crystal & space group & system & functional & calculated Eg [eV] \\
\hline
Zn3Be2S4Se & I-4m2 & +2.4% shear, axes [100] and [001] & evGW0@r2SCAN & 4.25 \\
Ag2KPSe4 & I-42m & cell parameters taken from KAg2PS4 & WC & 0.65 \\
CuHf3 & P4/mmm & - & optPBE-vdW & 0.00 \\
Cu2Sc & P6/mmm & cell parameters taken from ScZn2 & r2SCAN-L & 0.00 \\